| Formula | System | Functional | Remark | Result |
|---|---|---|---|---|
| elementary step CH3CH(CH3)OH* → CH3CH(CH2)OH* + H* on CH2CHCH2-covered Rh(111) with 3.0 preadsorbed CH2CHCH2 per nm² | 1.01 nm² cell | harmonic transition-state theory on rev-vdW-DF2 | this method missed its lab check on clean surfaces' barriers; may be too fast, as any rise to the separated fragments isn't counted | log10 of the forward rate constant in s⁻¹ (200 °C) 4.6; log10 of the forward rate constant in s⁻¹ (300 °C) 5.9; log10 of the forward rate constant in s⁻¹ (400 °C) 6.9 |
| O transfer from adsorbed MoO2Br to the Mo/Si-terminated tetragonal MoSi2(110) surface to give MoOBr* and O* | - | harmonic transition-state theory on optB88-vdW//rev-vdW-DF2 | the same calculation in rev-vdW-DF2 missed its lab check on barriers; only an estimate, as no saddle converged | log10 of the forward rate constant in s⁻¹ (200 °C) 8.8; log10 of the forward rate constant in s⁻¹ (300 °C) 9.4; log10 of the forward rate constant in s⁻¹ (400 °C) 9.9; log10 of the backward rate constant in s⁻¹ (300 °C, per site at unit coverages) 7.6 |
| reaction Ru(cod)(CO)3* → Ru(CO)3* + cod* on Ru(0001) precovered with 1.3 cod per nm² | 1.59 nm² cell, cod: 1,5-cyclooctadiene | harmonic transition-state theory on RPBE//rev-vdW-DF2 | an adsorbed state may be short-lived; only an estimate, as no saddle converged; may be too fast, as any rise to the separated fragments isn't counted | log10 of the forward rate constant in s⁻¹ (200 °C) -13.8; log10 of the forward rate constant in s⁻¹ (300 °C) -8.6; log10 of the forward rate constant in s⁻¹ (400 °C) -4.9 |
| the reaction Ni(tmeda)Cl2* → NiCl2* + tmeda* on Ni/Si-terminated NiSi(111) precovered with 2.6 N(CH3)2 per nm² | 1.54 nm² cell, tmeda: tetramethylethylenediamine | harmonic transition-state theory on rev-vdW-DF2 | this method missed its lab check on clean surfaces' barriers; an adsorbed state may be short-lived; the path may rise further; only an estimate, as no saddle converged; may be too fast, as any rise to the separated fragments isn't counted | log10 of the forward rate constant in s⁻¹ (200 °C) 11.1; log10 of the forward rate constant in s⁻¹ (300 °C) 11.2; log10 of the forward rate constant in s⁻¹ (400 °C) 11.4 |
| MoO2Br2* → MoOBr2* + O* on Mo(110) already carrying 10.7 × 10¹⁴ Si adatoms/cm² | 1.12 nm² cell | harmonic transition-state theory on optB88-vdW//rev-vdW-DF2 | the same calculation in rev-vdW-DF2 missed its lab check on clean surfaces' barriers; an adsorbed state may be short-lived; may be too fast, as any rise to the separated fragments isn't counted | log10 of the forward rate constant in s⁻¹ (200 °C) 5.7; log10 of the forward rate constant in s⁻¹ (300 °C) 7.0; log10 of the forward rate constant in s⁻¹ (400 °C) 7.8 |
| elementary step AlH(CH2CHCH2)* + * → Al(CH2CHCH2)* + H* on NiAl(100) with Al termination | - | harmonic transition-state theory on rev-vdW-DF2 | this method missed its lab check on barriers | log10 of the forward rate constant in s⁻¹ (200 °C) 9.4; log10 of the forward rate constant in s⁻¹ (300 °C) 10.2; log10 of the forward rate constant in s⁻¹ (400 °C) 10.7; log10 of the backward rate constant in s⁻¹ (300 °C, per site at unit coverages) 8.4 |
| the reaction SiH2I* → SiH2* + I* on Si-terminated Mo5Si3(110) | - | harmonic transition-state theory on rev-vdW-DF2 | this method missed its lab check on barriers | log10 of the forward rate constant in s⁻¹ (200 °C) 8.2; log10 of the forward rate constant in s⁻¹ (300 °C) 9.0; log10 of the forward rate constant in s⁻¹ (400 °C) 9.5; log10 of the backward rate constant in s⁻¹ (300 °C, per site at unit coverages) 4.5 |
| SiBr(CH3)2* → SiBrCH3* + CH3* on W(110) | - | harmonic transition-state theory on rev-vdW-DF2 | this method missed its lab check on barriers | log10 of the forward rate constant in s⁻¹ (200 °C) 7.7; log10 of the forward rate constant in s⁻¹ (300 °C) 8.4; log10 of the forward rate constant in s⁻¹ (400 °C) 8.9; log10 of the backward rate constant in s⁻¹ (300 °C, per site at unit coverages) 10.2 |
| the reaction HfI4* → HfI3* + I* on Si-terminated HfSi(210) (axes b < c < a) | - | harmonic transition-state theory on rev-vdW-DF2 | this method missed its lab check on barriers | log10 of the forward rate constant in s⁻¹ (200 °C) 10.5; log10 of the forward rate constant in s⁻¹ (300 °C) 10.8; log10 of the forward rate constant in s⁻¹ (400 °C) 11.0; log10 of the backward rate constant in s⁻¹ (300 °C, per site at unit coverages) 11.0; log10 of the reaction probability per collision from the gas (300 °C) 0.0 |
| reaction Al(Me-amd)(C2H5)* → Al(C2H5)* + Me-amd* on Al/Cu-terminated θ-CuAl2(101) | Me-amd: N,N'-dimethylacetamidinate | harmonic transition-state theory on RPBE//rev-vdW-DF2 | DFT didn't follow the whole path | log10 of the forward rate constant in s⁻¹ (200 °C) 5.0; log10 of the forward rate constant in s⁻¹ (300 °C) 6.3; log10 of the forward rate constant in s⁻¹ (400 °C) 7.3; log10 of the backward rate constant in s⁻¹ (300 °C, per site at unit coverages) 7.5 |
| elementary step AlI3* → AlI2* + I* over Al/Rh-terminated RhAl(110) with 15.8 Al adatoms per nm² | 1.01 nm² cell | harmonic transition-state theory on r2SCAN+rVV10//rev-vdW-DF2 | the same calculation in rev-vdW-DF2 missed its lab check on clean surfaces' barriers; the surface itself rearranges; may be too fast, as any rise to the separated fragments isn't counted | log10 of the forward rate constant in s⁻¹ (200 °C) 12.0; log10 of the forward rate constant in s⁻¹ (300 °C) 12.1; log10 of the forward rate constant in s⁻¹ (400 °C) 12.1; log10 of the reaction probability per collision from the gas (300 °C) 0.0 |
| the reaction H2* + Br* → HBr* + H* on Hf/N-terminated HfN(100) | - | harmonic transition-state theory on rev-vdW-DF2 | this method missed its lab check on barriers; a lower path, on which other bonds change too, may exist; freeing the products takes more than this barrier; the path's real top is probably higher; probably too high; only an estimate, as no saddle converged; a reactant or product has no intact minimum | log10 of the forward rate constant in s⁻¹ (200 °C, per site at unit coverages) -7.1; log10 of the forward rate constant in s⁻¹ (300 °C, per site at unit coverages) -3.7; log10 of the forward rate constant in s⁻¹ (400 °C, per site at unit coverages) -1.3 |